Computed values

We ran r2SCAN+SOC on bismuth substituting for tin (Bi(Sn)) in SnRh6Hf [No. 123] (1 in 4) and found that its mean density of states in a window of roughly ±0.4 eV centred on EF is 0.795 states/eV per atom. When a neutral missing molybdenum atom (V(Mo)) in Cr5Mo4 [No. 139] (27-atom cell) is calculated with PBEsol, the mean density of states in a window of roughly ±0.4 eV centred on EF is 0.834 states/eV per atom.